Simulation summary

La2BiN (space group P4/nmm), r2SCAN structure by r2SCAN + Boltzmann transport with a constant relaxation time (remark: this method missed its lab check on Hall coefficients for a constant mean free path; without dispersion, so weakly bound layers or chains may lie too far apart; its Fermi surface is small, so slight doping could change this greatly; it has a gap, or nearly one, in some functional, so may be no metal) -> ordinary low-field Hall coefficient RH for B ∥ a at 295 K (negative for electrons) 132 ×10⁻¹⁰ m³/C, normal Hall coefficient at 295 K in a weak magnetic field parallel to c (negative for n-type conduction) -982 ×10⁻¹⁰ m³/C, ordinary ⟨RH⟩ (295 K, B → 0, orientation average) -239 ×10⁻¹⁰ m³/C
Ca5Pd6Ge6 (calcium palladium germanide) (space group Im-3m, No. 229), r2SCAN lattice parameters and atomic positions by PBEsol + Boltzmann transport with a constant mean free path (remark: the same calculation in r2SCAN missed its lab check; the mean Hall coefficient's sign depends on the scattering that is assumed) -> ordinary low-field Hall coefficient RH at 295 K (negative for electrons) 3.82 ×10⁻¹⁰ m³/C
Li2CdPb (space group Fm-3m), r2SCAN structure by r2SCAN with spin–orbit coupling + Boltzmann transport with a constant relaxation time (remark: the same calculation in r2SCAN missed its lab check on Hall coefficients for a constant mean free path; the mean Hall coefficient's sign depends on the scattering that is assumed) -> ordinary low-field Hall coefficient RH at 295 K (negative for electrons) -2.19 ×10⁻¹⁰ m³/C
Na2In (space group C2221), r2SCAN structure, axes a < c < b by r2SCAN + Boltzmann transport with a constant relaxation time (remark: this method missed its lab check on Hall coefficients for a constant mean free path; its Fermi surface is small, so slight doping could change this greatly) -> ordinary low-field Hall coefficient RH for B ∥ a at 295 K (negative for electrons) -184 ×10⁻¹⁰ m³/C, ordinary Hall coefficient R0 at 295 K in a weak field parallel to b (negative for electron-like carriers) -366 ×10⁻¹⁰ m³/C, normal Hall coefficient at 295 K in a weak magnetic field parallel to c (negative for n-type conduction) -542 ×10⁻¹⁰ m³/C, ordinary ⟨RH⟩ (295 K, B → 0, orientation average) -364 ×10⁻¹⁰ m³/C